Computed values

At the r2SCAN with HSE06's shift level, amorphous silicon calcium boron titanium oxide (Si0.57Ca0.17B0.14Ti0.12O1.76) (remark: a learned potential made the glass) shows a calculated Tauc gap of 4.63 eV and a n(633 nm) of 1.636. At the r2SCAN with HSE06's shift level, a-As-Se-S (35 at.% Se and 20 at.% S, balance As) (remark: a learned potential made the glass; this method failed a lab check: Tauc gap, between like materials) shows a calculated Tauc gap of 1.64 eV. According to r2SCAN with HSE06's shift, amorphous titanium tantalum oxide (Ti0.64Ta0.36O2.18) (remark: a learned potential made the glass) has a calculated Tauc gap of 4.09 eV and a n(633 nm) of 2.315. According to r2SCAN+rVV10, a-AgGaSe8 (remark: a learned potential made the glass) has a mass density of 4.923 g cm⁻³, a Young's modulus of 21.1 GPa, a CN_avg of 2.81, an avg. bond length of 2.487 Å and a per-atom formation energy of -0.0847 eV/atom. At the r2SCAN+D3 level, a-Se-Ge-Sb (23.5 at.% Ge and 8 at.% Sb, balance Se) (remark: a learned potential made the glass) shows a calculated band gap excluding tail states of 1.73 eV. According to r2SCAN+rVV10, a-ZTO (Zn:Sn = 59:41) (remark: a learned potential made the glass) has a mass density of 6.145 g cm⁻³, a Young's modulus of 110 GPa, a mean cation coordination number of 4.97, an avg. bond length of 2.027 Å and a per-atom formation energy of -1.67 eV/atom. At the r2SCAN+rVV10 level, amorphous indium tin aluminum gallium oxide (In0.35Sn0.3Al0.2Ga0.15O1.65) (remark: a learned potential made the glass) shows a mass density of 5.999 g cm⁻³, a Young's modulus of 129 GPa, a mean cation coordination number of 5.41, an avg. bond length of 2.040 Å and a per-atom formation energy of -2.08 eV/atom. At the r2SCAN with HSE06's shift level, amorphous aluminum tin indium oxide (Al0.4Sn0.4In0.2O1.7) (remark: a learned potential made the glass) shows a n(633 nm) of 1.930. At the r2SCAN meta-GGA level, a-SiON (38.9 at.% Si, 27.5 at.% O and 33.6 at.% N) (remark: a learned potential made the glass) shows a static dielectric constant of 6.88. At the HSE06 hybrid DFT level, a-Se-As-S-Ge (20 at.% As, 14.6 at.% S and 7 at.% Ge, balance Se) (remark: a learned potential made the glass) shows a calculated band gap excluding tail states of 2.33 eV. According to r2SCAN meta-GGA, amorphous indium gallium tin zinc oxide (In0.55Ga0.19Sn0.15Zn0.11O1.52) (remark: a learned potential made the glass) has a static dielectric constant of 15.1. At the r2SCAN meta-GGA level, amorphous Hf52Al24Zr24 oxide (remark: a learned potential made the glass) shows a static dielectric constant of 18.1. At the r2SCAN meta-GGA level, amorphous silicon aluminum oxide (Si0.56Al0.44O1.78) (remark: a learned potential made the glass) shows a static dielectric constant of 5.10. According to r2SCAN with HSE06's shift, a-Se-Sb-Te-Ge (23 at.% Sb, 22 at.% Te and 15 at.% Ge, balance Se) (remark: a learned potential made the glass) has a n(1550 nm) of 3.416. According to r2SCAN with HSE06's shift, amorphous hafnium magnesium silicon oxide (Hf0.63Mg0.22Si0.15O1.78) (remark: a learned potential made the glass) has a calculated Tauc gap of 5.64 eV and a n(633 nm) of 1.929. According to r2SCAN+rVV10, amorphous Al64Sr27Si9 oxide (remark: a learned potential made the glass) has a mass density of 3.376 g cm⁻³, a Young's modulus of 90.4 GPa, a mean cation coordination number of 4.98, an avg. bond length of 2.094 Å and a per-atom formation energy of -3.24 eV/atom. At the r2SCAN+rVV10 level, amorphous Hf76Mg19La5 oxide (remark: a learned potential made the glass) shows a mass density of 8.508 g cm⁻³, a Young's modulus of 140 GPa, a mean cation coordination number of 6.22, an avg. bond length of 2.118 Å and a per-atom formation energy of -3.63 eV/atom. According to r2SCAN meta-GGA, a-Si0.361C0.295N0.344:H (39 at.% H, density 2.007 g/cm³) (remark: a learned potential made the glass) has a static dielectric constant of 5.47. At the r2SCAN+rVV10 level, a-Se-Ag-Sb (18 at.% Ag and 7 at.% Sb, balance Se) (remark: a learned potential made the glass) shows a mass density of 5.465 g cm⁻³, a Young's modulus of 22.7 GPa, an avg. bond length of 2.595 Å and a per-atom formation energy of 0.0185 eV/atom. According to r2SCAN meta-GGA, a-HfSiON (32.3 at.% Hf, 2.8 at.% Si, 54.5 at.% O and 10.4 at.% N) (remark: a learned potential made the glass) has a static dielectric constant of 20.5. According to r2SCAN meta-GGA, amorphous tin hafnium zinc gallium oxide (Sn0.57Hf0.24Zn0.11Ga0.08O1.85) (remark: a learned potential made the glass) has a static dielectric constant of 16.6. According to r2SCAN+rVV10, a-Sb-Te (44 at.% Te, balance Sb) (remark: a learned potential made the glass) has a mass density of 5.978 g cm⁻³, a Young's modulus of 23.4 GPa, a CN_avg of 2.78, an avg. bond length of 2.902 Å and a per-atom formation energy of 0.0426 eV/atom. At the r2SCAN meta-GGA level, a-Zr-Hf-Ti-O (cation ratio Zr:Hf:Ti = 34:33:33) (remark: a learned potential made the glass) shows a static dielectric constant of 22.4. According to r2SCAN meta-GGA, a-Se-Ge-S (35 at.% Ge and 20 at.% S, balance Se) (remark: a learned potential made the glass) has a static dielectric constant of 8.12. At the r2SCAN with HSE06's shift level, a-Te-Ge-Se (32 at.% Ge and 12 at.% Se, balance Te) (remark: a learned potential made the glass; this method failed a lab check: Tauc gap, between like materials) shows a calculated Tauc gap of 0.663 eV. At the r2SCAN meta-GGA level, amorphous hafnium silicon niobium yttrium oxide (Hf0.36Si0.26Nb0.23Y0.15O2.04) (remark: a learned potential made the glass) shows a static dielectric constant of 14.8. At the r2SCAN meta-GGA level, amorphous hafnium lutetium oxide (Hf0.5Lu0.5O1.75) (remark: a learned potential made the glass) shows a static dielectric constant of 15.0. According to r2SCAN meta-GGA, amorphous Si94Zr6 oxynitride with 77% N (remark: a learned potential made the glass) has a static dielectric constant of 8.54. At the r2SCAN meta-GGA level, a-Hf-Si-Ti-O (cation ratio Hf:Si:Ti = 58:29:13) (remark: a learned potential made the glass) shows a static dielectric constant of 15.1. According to r2SCAN+rVV10, a-Si-Se-As (37 at.% Se and 24 at.% As, balance Si) (remark: a learned potential made the glass) has a mass density of 3.528 g cm⁻³, a Young's modulus of 29.7 GPa, a CN_avg of 3.03, an avg. bond length of 2.355 Å and a per-atom formation energy of -0.159 eV/atom. According to r2SCAN with HSE06's shift, amorphous tantalum titanium niobium oxide (Ta0.63Ti0.27Nb0.1O2.365) (remark: a learned potential made the glass) has a calculated Tauc gap of 4.23 eV and a n(633 nm) of 2.177. At the r2SCAN meta-GGA level, a-Te-Ge-In (22 at.% Ge and 16 at.% In, balance Te) (remark: a learned potential made the glass) shows a static dielectric constant of 26.1.